DFT results

1. clean (111) facet of Cu$_{2}$O, ordered monolayer of the phosphonic acid C6H6F9O3P (R-PO(OH)2 → RPO3H* + H*, R = 1H,1H,2H,2H-perfluorohexyl, H* on a surface anion): BEEF-vdW on rev-vdW-DF2 geometries (remark: this kind of calculation missed its lab check; a non-stoichiometric surface may be more stable; at one density or more, includes a rearrangement of the surface; at one density or more, a proton has passed between the heads, so the equation gives their average form; at one density or more, protons moved, so the layer isn't quite the equation's product) energetically most favorable coverage on a per-molecule basis (out of 1.61, 2.15 and 3.23) 3.23 molecules/nm²
2. hydroxylated α-Al2O3(0001), with 15.3 bridging OH per nm², ordered monolayer of the silanetriol C2H8O3Si (O-H* + R-Si(OH)3 → O-Si(OH)2R* + H2O, R = ethyl): rev-vdW-DF2 (remark: this kind of calculation missed its lab check; the silanes aren't cross-linked) coverage Γ with the lowest energy per adsorbed molecule (3.41 or 5.11) 3.41 molecules/nm²